First-principles data

RuFeYP2 in I-4m2 by r²SCAN -> bulk resistivity times mean free path along the axis where the product is largest 20.5 ×10⁻¹⁶ Ω m²